Simulation summary

At the r²SCAN level, palladium ditelluride [#205] shows a length of lattice vector a of 6.653 Å.

According to r²SCAN, Sn substituting for W in WGe2 [I4/mmm] (1 in 9) has a length of lattice vector a of 3.373 Å, a lattice parameter c of 8.284 Å, a ⟨dNN⟩ (dopant site, 10-fold coordination) of 2.853 Å and a relative variation of the volume per atom of 4.299 %.

According to r²SCAN, Zr substituting for Y in YPb2SbO6 [C2/m] (1 in 4) has a length of lattice vector a of 10.03 Å, a b lattice parameter of 5.837 Å, a lattice parameter c of 5.944 Å, a ⟨dNN⟩ (dopant site, 6-fold coordination) of 2.123 Å and a relative variation of the volume per atom of -0.971 %.

At the GGA-PBEsol level, PdFeTe2 [#164] shows a length of lattice vector a of 3.975 Å and a lattice parameter c of 5.504 Å.

At the r²SCAN level, N incorporated on the O sublattice (N_O) (next to 4 Ga) in CuGa5O8 [#216] (1 out of 16) shows a length of lattice vector a of 8.320 Å, a ⟨dNN⟩ (dopant site, 4-fold coordination) of 1.934 Å and a relative variation of the volume per atom of -0.246 %.

According to r²SCAN, Au substituting for Pd in LuPd2Si2 [I4/mmm] (1 in 10) has a length of lattice vector a of 4.085 Å, a lattice parameter c of 9.975 Å, a ⟨dNN⟩ (dopant site, 4-fold coordination) of 2.509 Å and a relative variation of the volume per atom of 0.738 %.

At the r²SCAN level, Cu incorporated on the Pd sublattice (Cu_Pd) in LaPdAl11 [#12] (1 out of 4) shows a length of lattice vector a of 5.234 Å, a b lattice parameter of 12.78 Å, a lattice parameter c of 7.165 Å, a ⟨dNN⟩ (dopant site, 10-fold coordination) of 2.681 Å and a relative variation of the volume per atom of -0.212 %.

At the r²SCAN level, In incorporated on the Zn sublattice (In_Zn) in Hg3ZnSTe3 [#160] (1 out of 4) shows a length of lattice vector a of 9.004 Å, a lattice parameter c of 10.89 Å, an avg. dopant–NN distance of 2.519 Å and a relative variation of the volume per atom of 2.260 %.

According to GGA-PBEsol, Pu2Pt2In [P4/mbm] (remark: not the ground state) has a length of lattice vector a of 7.553 Å, a lattice parameter c of 3.775 Å, a volumetric mass density of 15.31 g/cm^3, a nearest-neighbor distance averaged over all atoms of 2.853 Å and a shortest interatomic distance of 2.826 Å.

According to r²SCAN, N incorporated on the C sublattice (N_C) (next to 4 Si) in Ge3Si11C2 [#1] (1 out of 4) has a length of lattice vector a of 3.723 Å, a b lattice parameter of 6.351 Å, a lattice parameter c of 12.65 Å and a relative variation of the volume per atom of 0.936 %.

According to HSE, MgZn3Sn2SO7 [#8] (closely spaced dopants) has a length of lattice vector a of 10.83 Å, a b lattice parameter of 6.338 Å, a lattice parameter c of 11.03 Å and a shortest S···S pair distance d_min of 3.044 Å.

At the r²SCAN level, In3Ga3Al2Sb8 [Cm] shows a length of lattice vector a of 7.716 Å, a b lattice parameter of 4.456 Å and a lattice parameter c of 29.28 Å.